Calculations on a substitutional platinum atom neighboring a substitutional selenium atom in diamond cubic silicon (charge 0, spin 1, about C3v symmetry, nucleus: Si with 4 Si at 2.35 to 2.36 Å, 6.0 Å from the atom with the most spin, mean of 3 alike) with PBEsol on HSE06 geometries (remark: the ground state is unsure; a mean over unlike nuclei or directions; not a gapped ground state in this method; sensitive to the k-mesh; the isotropic part lacks core polarization) yield an isotropic part of the ²⁹Si hyperfine tensor of -5.02 MHz and a b(²⁹Si) (A∥ = a + 2b) of -0.49 MHz.